{"formula": "clean (111) surface of rhodium", "case": "surface Rh atom (bonded to 9 Rh, and to C of the adsorbate; 0.1 Å above the adsorbate-free surface's top heavy atom; one of 2 alike) beside reacted thiophene (rearranged), adsorbed at an areal density of 1.01/nm²", "xc": "r2SCAN ΔSCF on r2SCAN+rVV10 geometries", "remark": "its lab check passed, but had no case like this; other products may be lower", "Rh 3d5/2 core-level binding energy (CLBE, Fermi-level reference, aligned to one measured peak) [eV]": 307.04, "EB(Rh 3d5/2) − EB(substrate Rh 3d5/2) [eV]": -0.18, "initial-state component of the Rh 3d5/2 binding energy shift with respect to the substrate line [eV]": -0.40, "core-hole screening contribution to the Rh 3d5/2 BE shift relative to the substrate signal [eV]": 0.22}